First-principles data

B2 CoFe, dilute limit of Te doping by r2SCAN meta-GGA (remark: it replaces Fe; with a chemical potential of -0.43 eV for the replaced atom) → enthalpy of solution from the pure element 1.65 eV
ordered ZnSe0.75S0.25 in P-43m, No. 215, S_Se + Se_S antisite pair, charge: 0 by r2SCAN meta-GGA → formation energy of a close antisite pair -0.03 eV
A15 tungsten(110) surface, half a plane of W termination above W by r2SCAN meta-GGA → E_surf 3.85 J/m2; vs observed: W (Im-3m): mean surface energy = 2.9 J/m² (crystal-vapour)
Sc2W3Si4 in Pnma, neutral Sc vacancy, Sc-rich by r2SCAN meta-GGA → energy of formation 3.06 eV